Computed values

pyrite-type PdS₂ / PET-MAD-S 1.6 (machine-learned potential) / lowest optical phonon frequency at Γ (imaginary shown as negative): 86.27 cm-1
NiMn₃LuB (space group P6/mmm, hexagonal) / PBE / largest on-site spin moment: 2.030 μB
ReTaS₄ (space group P6̄m2, hexagonal) / r²SCAN (remark: doubtful: it includes the strain energy of another functional's geometry) / formation energy per atom: -0.78 eV/atom
SnTiPb₂O₆ (space group P4/mmm, tetragonal) / WC / V/N: 13.0 Å³/atom
AlFeLa₂O₆ (space group P4/mmm, tetragonal), under 4.5 GPa pressure / PBE / relative change in volume ΔV/V0: -2.220 %
AlZr (space group P4/mmm, tetragonal), +1.6% strain along [001], no Poisson relaxation / LDA / density of states N(E) averaged over approximately EF ± 0.2 eV: 0.757 states/eV per atom / Fermi velocity averaged over the Fermi surface: 4.910 10⁵ m/s / strain energy: 2.383 meV per atom / axial stress under uniaxial loading (tensile positive): 2.547 GPa
Au (space group Im-3m) / RPBE+D3 / density of states N(E) averaged over approximately EF ± 0.2 eV: 0.296 states/eV per atom / Fermi velocity averaged over the Fermi surface: 13.63 10⁵ m/s / polycrystalline shear modulus in the Voigt-Reuss-Hill approximation: 19.22 GPa / Young's modulus (Voigt–Reuss–Hill average): 54.70 GPa / E − E_fcc: -24.21 meV per atom / ν (Hill average): 0.423; vs measured: Au (Fm-3m): shear modulus 27 GPa (approximate value); Au (fcc, Fm-3m): Young's modulus 80 GPa (298 K), Poisson's ratio 0.44
MgHgIn4S8 (space group F-43m), +3% biaxial strain in the (110) plane / PBEsol / V/N: 23.4 Å³/atom
V₂Ti₃Si₃ (space group P6₃/mcm, hexagonal) / PBE / V/N: 14.4 Å³/atom
rhodochrosite (MnCO₃) (space group R3̄c, rhombohedral), -0.5% isotropic strain within the (101̄0) plane / LDA+U / largest on-site spin moment: 4.588 μB; vs measured: unstrained MnCO3 (calcite, R-3c): ordered moment 5 μB (for Mn)
ScAlN2 (space group P4/mmm) / PBEsol / lowest optical phonon frequency at Γ (imaginary shown as negative): 190.2 cm-1
NbTa₅N₆ (space group P6̄, hexagonal) / PBE / density of states N(E) averaged over approximately EF ± 0.4 eV: 0.124 states/eV per atom
Cd4S2SeTe (space group Cm), +3% uniaxial strain along [010], other dimensions held / HSE06@PBE / theoretical direct gap Eg,dir: 1.273 eV
SnInAg₂ (space group Cmmm, orthorhombic) / r²SCAN / length of lattice vector a: 6.177 Å / unit cell dimension b: 8.668 Å / unit-cell edge length c: 3.155 Å / calculated density: 8.833 g/cm³ / avg. NN distance rNN: 3.089 Å / shortest bond length from Sn to its first coordination sphere: 3.089 Å
GaInPSb (space group P3m1, trigonal), [11̄00], [112̄0] shear strain component = +1.5% / PBEsol / avg. NN distance rNN: 2.545 Å / shortest bond length from Ga to its first coordination sphere: 2.494 Å / d_max from Ga to its first coordination shell: 2.656 Å
MnCuF₅ (space group P2₁/c, monoclinic) / PBE+U / length of lattice vector a: 5.197 Å / unit cell dimension b: 9.950 Å / unit-cell edge length c: 7.399 Å / β angle of the conventional unit cell: 107.7 degrees
Al₂GaAsSb₂ (space group Cm, monoclinic) / LDA / formation energy per atom: -0.25 eV/atom
BaIn (space group Pm-3m) / AM05 / density of states N(E) averaged over approximately EF ± 0.2 eV: 0.838 states/eV per atom / Fermi velocity averaged over the Fermi surface: 4.947 10⁵ m/s
CaCsI₂Br (space group Pmmm, orthorhombic) / HSE06@PBE / theoretical electronic band gap: 4.77 eV
IrPtAl2 (space group P4/mmm) / PBEsol / calculated density: 13.21 g/cm³ / avg. NN distance rNN: 2.620 Å / length of lattice vector a: 3.106 Å / unit-cell edge length c: 5.747 Å / avg. NN distance at the Ir site (8 neighbors): 2.616 Å
Sc₂O₂S (space group I4/mmm, tetragonal) / PBEsol / theoretical direct gap Eg,dir: 2.291 eV
WC-type NbN (space group P-6m2) / RPBE / formation energy per atom: -0.99 eV/atom; vs measured: NbN (phase not stated): formation enthalpy -235.1 kJ/mol, or -1.218 eV/atom (298 K)
Al₂FeCrGe₂ (space group P4̄m2, tetragonal) / PBE / theoretical electronic band gap: 0.00 eV
Sr2BiAsO6 (space group I4/m) / MACE-MPA-0+D3(BJ) (machine-learned potential) / V/N: 13.8 Å³/atom